Computed values

compound	symmetry	system	method	remark	result
SiH2I2 on an initially clean (10-10) surface of AlN	-	molecular adsorbate, areal density 1.08 nm⁻²	r2SCAN+rVV10	at best metastable, as a reacted form is lower in r2SCAN+rVV10	shortest bond from adsorbate I to surface Al 2.66 Å; shortest bond from adsorbate Si to surface N 1.73 Å; shortest bond from adsorbate H to surface Al 1.69 Å; largest change in I-Si bond length on adsorption 0.403 Å; largest change in Si-H bond length on adsorption 0.223 Å
titanium aluminum carbide (Ti2AlC)	P63/mmc	MAX phase, (0001)[1-100] shear, other stresses relaxed	r2SCAN	-	true shear stress (at 12.2% shear strain) 9.81 GPa; true shear stress (at 12.7% shear strain) 9.66 GPa; true shear stress (at 13.1% shear strain) 9.37 GPa; true shear stress (at 14% shear strain) 8.42 GPa
Zn2SnO4 (P4122) with In on 6.25% of the Zn sites (1.5×10²¹ cm⁻³)	-	periodic array of neutral dopants, site beside 6 O, at the undoped r2SCAN lattice, site symmetry 2, no spin-orbit coupling	r2SCAN	not checked against measurements; another form is close in energy, and other methods may prefer it	shift on doping of the lowest level into which the valence band edge splits -0.237 eV; spectral weight of the lowest level into which the valence band edge splits 13 %; shift on doping of the second-lowest level into which the valence band edge splits -0.051 eV; spectral weight of the second-lowest level into which the valence band edge splits 47 %; shift on doping of the third-lowest level into which the valence band edge splits 0.006 eV; spectral weight of the third-lowest level into which the valence band edge splits 31 %
bare (110)-oriented tungsten surface	-	ordered monolayer of the carboxylic acid C7H5F9O2 (R-COOH → RCOO* + ½ H2, R = 1H,1H,2H,2H-perfluorohexyl), grafting density 2.36 molecules/nm², 1 per simulation cell	optB88-vdW on rev-vdW-DF2 geometries	not checked against measurements; noisy by about 0.05 eV	work function of the uncoated surface 5.06 eV
amorphous Ga-Zn-O with Ga:Zn = 1:5	-	Zn atom (bonded to 4 O; 2.56 Å from the defect) at an O vacancy (charge 0; the missing O was bonded to 1 Ga and 3 Zn; nearest metals Ga at 1.6 Å, Zn at 1.7 Å, Zn at 2.6 Å, Zn at 2.8 Å and Ga at 3.2 Å)	r2SCAN	such values missed their lab check; a learned potential made the glass	quadrupole coupling C_Q of ⁶⁷Zn 34.6 MHz; field-gradient asymmetry η 0.38
monoclinic ZrO2	P21/c	Au on Zr's site, net spin 1 μB at charge -2 and 0 μB at charge -3, in a metastable form at charge -2	r2SCAN + one-dimensional multiphonon theory with HSE06 coupling	it has rearranged away from the named sites; one vibration describes it poorly; other routes probably dominate; such values missed their lab check badly, and real capture can be far faster	direct multiphonon capture cross-section at 300 K (electron capture at charge -2) 8.8e-22 cm²
uncovered Al(111) surface	-	etch step CH3F(g) → CH3 (on 1 Al) + F (on 1 Al) (CH3F breaking its C-F bond), surface area of 1.10 nm² per cell	rev-vdW-DF2//r2SCAN+rVV10	not checked against measurements	adsorption energy before reaction (negative if bound) -0.18 eV; reaction energy (from the separated reactants to the product) -2.01 eV
bilayer of GaSe-type GaInS2 (S-In-Ga-S from the bottom) on SnS2 in AbC AbbA stacking	-	stacking listed bottom to top, anions in uppercase, layers strained to a common in-plane lattice constant	r2SCAN+rVV10	not checked against measurements	valence band maximum relative to the vacuum above (at 0.28 of the way from Γ to K) -6.321 eV; share of the valence band maximum on layer 1 from the bottom 15 %; share of the valence band maximum on layer 2 from the bottom 85 %; conduction band minimum relative to the vacuum above (at M) -4.782 eV; share of the conduction band minimum on layer 1 from the bottom 97 %; share of the conduction band minimum on layer 2 from the bottom 3 %
indium phosphide	-	C atom occupying a P lattice site neighboring a P-on-In antisite (C_{P}–P_{In}), charge -1, atom: C with 1 P at 1.73 Å and 3 In at 2.32 Å, part of the defect	r2SCAN ΔSCF	such values missed their lab check; one k-point can split like atoms by about 0.3 eV	core-level C 1s binding-energy shift (relative to C on P's site at charge -1) 0.44 eV; initial-state part of the C 1s shift (relative to C on P's site at charge -1) 0.30 eV; final-state (screening) part of the C 1s shift (relative to C on P's site at charge -1) 0.14 eV
vanadium nitride	P-6m2	Sn diffusion by exchange with a vacancy, on the N sublattice, in a pair with one N vacancy	optB86b-vdW on r2SCAN geometries	not checked against measurements; a structure wasn't relaxed in its final electronic state	solute-vacancy binding energy (positive if they attract) 0.76 eV
germanium	-	substitutional Pt dopant (Pt_{Ge}), at the measured lattice, charge +1, spin 1/2, about C3v symmetry, nucleus: Ge with 4 Ge at 2.45 to 2.46 Å, 6.21 Å from the atom with the most spin, mean of 3 alike	DD-PBE0 on HSE06 geometries	sensitive to the k-mesh	net spin on the atom (in its Voronoi cell) 0.019 electrons
α-GeSe	Pnma	P on Se's site	HSE06	-	distance from the P atom to its nearest neighbour, Ge (charge 0) 2.37 Å; displacement of the P atom from the lattice site (charge 0) 0.10 Å
Li/V co-doped zinc-blende AlN (12.5% Li and 12.5% V, as fractions of cation sites)	-	σ = 0, single SQS configuration, Al36Li6V6N48	r2SCAN+rVV10	-	mean Bader charge of Al 2.49 e; mean Bader charge of V 1.98 e; mean Bader charge of Li 0.87 e; mean Bader charge of N -2.22 e
amorphous In-Ga-O with In:Ga = 1:2	-	In atom (bonded to 5 O; 2.55 Å from the defect) at an O vacancy with one H 3.6 Å away (charge -1; as H on metal; the missing O was bonded to 1 In and 2 Ga; the metals nearest to the vacant site are In at 1.5 Å, Ga at 1.7 Å, In at 2.5 Å, Ga at 3.0 Å and Ga at 3.3 Å)	LAK on r2SCAN geometries	such values missed their lab check, which had only other elements; a learned potential made the glass; metals trap two of the electrons, and in HSE06 such forms are almost never as stable as charge +1; the sign means little, as η is near 1	quadrupole coupling C_Q of ¹¹⁵In 297 MHz
cation-codoped polar orthorhombic ZrO2 containing Sr (6.25% of cation sites) and Nb (12.5% of cation sites)	-	zero external stress, one special quasi-random Zr26Nb4Sr2O64 cell, domain-wall-free switching with interchange of the spacer and polar layers	r2SCAN	the same calculation in r2SCAN+rVV10 missed its lab check; real films switch at far lower fields	intrinsic coercive field from the path's steepest slope (forward) 5.6 MV/cm; intrinsic coercive field from the path's steepest slope (backward) 6.3 MV/cm
O interstitial near the amorphous Al2O3/amorphous In3GaZn2O8 interface	-	depth 2.8 Å in a-In3GaZn2O8 from interface 1, coordination: 1 In + 1 O + 1 Zn (q = +2), 1 Al + 2 In + 1 Zn (q = -2)	HISS	one site in one model; not converged with the cell's size; the same calculation in HSE06 missed its lab check	effective correlation energy U (charge +1) 1.50 eV
Ir(111)-(2×2)-O (fcc hollow, 1/4 ML)	-	band of the symmetric Pt-C stretch of CH3 bonded to Pt (one mode per cell) at the reacting site after the step Pt(MeCp)Me3 → C9H15Pt* + H* (Pt(MeCp)Me3 dissociates at a C-H bond of the ring's methyl), in-plane cell area of 1.0 nm²	rev-vdW-DF2	such values missed their lab check in r2SCAN+rVV10; the product may have lower forms	harmonic wavenumber 553 cm-1
reaction Cu(Me-amd)* + H* → Cu* + HMe-amd* on Al-terminated θ-CuAl2(001) precovered with 16.4 H per nm²	-	1.46 nm² cell, HMe-amd: N,N'-dimethylacetamidine, Me-amd: N,N'-dimethylacetamidinate	rev-vdW-DF2	the barrier may be too high, as the path starts above the reactants' lowest state; the surface itself rearranges; the layer rearranges into a higher form than its reference, and a lower one may exist; the search may have missed a lower arrangement of the layer; may include a further rebuilding of the surface; a lower path, on which other bonds change too, may exist; the barrier may be too low, as DFT didn't follow the whole path; DFT didn't follow the whole path	Cu-N distance in the transition state (breaking bond) 2.16 Å; N-H distance in the transition state (forming bond) 1.36 Å; magnitude of the transition state's imaginary frequency (rigid slab) 1364 cm-1; net Bader charge on the adsorbate in the transition state -1.03 e; zero-point correction to the forward barrier -0.07 eV
gas-phase abstraction by OH from Rh(EtCp)(CO)2 giving Rh(cyclo[C(CHCH3)CHCHCHCH])(CO)2 and H2O	-	-	ωB97M-V//ωB97X-D3(BJ)	this method missed its lab check on transition metals' reaction enthalpies	reaction enthalpy at 298 K -120.2 kJ/mol; Gibbs energy of reaction at 100 °C and 1 bar -125.8 kJ/mol; Gibbs energy of reaction at 200 °C and 1 bar -127.2 kJ/mol; Gibbs energy of reaction at 300 °C and 1 bar -128.6 kJ/mol; Gibbs energy of reaction at 400 °C and 1 bar -130.0 kJ/mol
cleavage of the Zr–O bond by H3PO4 in water for the Zr(OH)3-OZr(OH)3 cluster model of ZrO2	-	1 further explicit water, [etchant] = 1 M, path with the metal binding the incoming group first	PBE0-D3(BJ)/SMD//B3LYP-D4	this method missed its lab check; includes the metal's uptake of water; the metal may hold too few waters; forms with a further bridge, which can be much lower, were left out	Gibbs energy of the fourth transition state relative to the separated reactants (Zr-O breaks, 25 °C) -53.8 kJ/mol; Gibbs energy of the product complex relative to the separated reactants (25 °C) -63.6 kJ/mol
amorphous mixed oxide of indium, gallium and zinc in the atomic proportions 2:3:1	-	O atom (bonded to 1 In and 2 Ga; 2.45 Å from the defect) at an O vacancy with one H 3.9 Å away (charge -1; as H on metal; the missing O was bonded to 1 In, 2 Ga and 1 Zn; the metals nearest to the vacant site are Zn at 1.5 Å, Ga at 1.8 Å, Ga at 2.1 Å, Zn at 2.6 Å and In at 3.6 Å)	LAK on r2SCAN geometries	such values missed their lab check; a learned potential made the glass; metals trap two of the electrons, and in HSE06 such forms are almost never as stable as charge +1	quadrupole coupling C_Q of ¹⁷O 5.96 MHz
gas-phase dissociation CoH(cod)⁻ → Co(cod) + H⁻	-	cod: 1,5-cyclooctadiene	ωB97M-V//ωB97X-D3(BJ)	not checked against measurements; spin-contaminated	dissociation energy at 0 K 2.49 eV
amorphous mixed oxide of indium, gallium and zinc in the atomic proportions 1:3:2	-	O atom (bonded to 3 Ga; 2.74 Å from the defect) at interstitial H (charge -1; as a hydroxyl; nearest metals Ga at 2.4 Å, Ga at 2.7 Å, Ga at 2.7 Å, Zn at 2.7 Å and Zn at 2.7 Å)	HSE06 on r2SCAN geometries	such values missed their lab check; a learned potential made the glass; metals trap two of the electrons, and in HSE06 such forms are almost never as stable as charge +1; includes a lasting rearrangement of the glass	quadrupole coupling C_Q of ¹⁷O 6.53 MHz
otherwise H-saturated Si(111) surface	-	gain peak (mostly the symmetric Si-H stretch of SiH3 bonded to Si) in the infrared difference spectrum (after less before, reacting groups only, field normal to the surface, 20 cm-1 line width) of the step Si2H6(g) → Si2H5* + H* (at two neighbouring top atoms (bare Si and bare Si)), in-plane cell area of 1.2 nm²	r2SCAN+rVV10	the product may have lower forms	harmonic wavenumber 2200 cm-1
α-In2Se3-type Ga2Te3 monolayer	-	in a form that is polar, but stacked as AbBaC, on its own relaxed lattice	r2SCAN+rVV10	not checked against measurements; the gap closes away from the polar form, so it's sensitive to the k-mesh; the polar form is unstable	energy relative to the polar form 13.38 meV per 5-atom cell
gaseous Al(MeCp)Me	-	name: methyl(methylcyclopentadienyl)aluminium	binary-encounter-Bethe (BEB) theory on G0W0 levels//ωB97X-D3(BJ)	not checked against measurements	total electron-impact ionization cross section at 50 eV 21.4 Å²; total electron-impact ionization cross section at 70 eV 22.0 Å²; total electron-impact ionization cross section at 100 eV 21.0 Å²; total electron-impact ionization cross section at 200 eV 16.1 Å²; total electron-impact ionization cross section at 500 eV 9.22 Å²; total electron-impact ionization cross section at 1000 eV 5.53 Å²
V_Ga near the SiO2/Al0.25Ga0.75N interface on the polar faces of Al0.25Ga0.75N	-	depth 5.8 Å into Al0.25Ga0.75N from interface 1 (metal-face Al0.25Ga0.75N(0001)/SiO2 interface), bonded to 4 N	HSE06	one site in one model; the defect moves or rebonds away from this site; this method missed its lab check	isotropic N-14 hyperfine coupling of the atom with the most spin (charge state +4) 28.5 MHz
hydroxylated monoclinic HfO2(-111), with 2.3 terminal OH and 2.3 bridging OH per nm²	-	band of the skeletal bend at CH bonded to two C (mixed with the C-C stretch of CH bonded to two C; C-N stretch of NH bonded to C and Hf; the highest in wavenumber of 3 such; one mode per cell) at the reacting site after the step OH* + aniline → NHPh* + H2O, 1.3 nm² cell	PBEsol	not checked against measurements; the product may have lower forms	infrared intensity (per cell, field normal to the surface) 8.2 km/mol
Ta2N	P-3m1	free-standing 1.08 nm diameter [2-1-10] nanowire, 21 atoms per repeat, as Ta14N7	r2SCAN	magnetic here, unlike the bulk, perhaps spuriously	mean change in bond length on relaxing from the ideal cut -1.6 %; largest distance between nuclei across the wire 10.5 Å
GeSe2 glass	-	reaction Se-Se + CH3OH → Se-OCH3 + H-Se of one molecule with one Se-Se bond, at one 2.35 Å bond picked as typical, with the attacked Se bonded to 1 Se and 1 Ge, and the leaving Se to 1 Se and 1 Ge at an angle of 97° to the bond, at the transition state	r2SCAN+rVV10	a learned potential made the glass	Bader charge of the attacked Se 0.17 e; Bader charge of the leaving Se -0.51 e; Bader charge of the molecule's O -1.06 e; Bader charge of the transferred H 0.44 e
beta-gallium oxide	C2/m	Sb atom occupying a Ga lattice site (Sb_{Ga}), Ga site surrounded by 6 O atoms averaging 2.00 Å away, m_tot(q = +1) = 1 μB, m_tot(q = 0) = 0 μB	HSE06	one charge is never the lowest (negative U); the host also self-traps holes; such barriers missed their lab check, and real ones can be far lower	classical capture barrier from the configuration-coordinate curves (hole capture at charge 0) 1.09 eV; Marcus capture barrier (hole capture at charge 0) 1.08 eV
amorphous Ga-Zn-O with Ga:Zn = 1:2	-	O atom (bonded to 1 Ga and 2 Zn; 3.48 Å from the defect) at an O vacancy (charge 0; the missing O was bonded to 1 Ga and 2 Zn; nearest metals Ga at 1.5 Å, Zn at 1.5 Å, Zn at 1.9 Å, Ga at 3.0 Å and Zn at 3.3 Å)	LAK on r2SCAN geometries	such values missed their lab check; a learned potential made the glass; the sign means little, as η is near 1	quadrupole coupling C_Q of ¹⁷O 4.22 MHz